Within HSE06//r²SCAN+rVV10, a rearranged variant of OH/a-InGaZnO4 after 3.4 Br-for-OH substitutions per nm² (1.16 nm² slab cell) (remark: a rebuilt layer, which a real surface needn't reach; one patch of a glass that a learned potential made) is found to have a ΔV_vac relative to the unmodified surface, referenced to the bulk-like potential in the slab interior of 0.71 eV.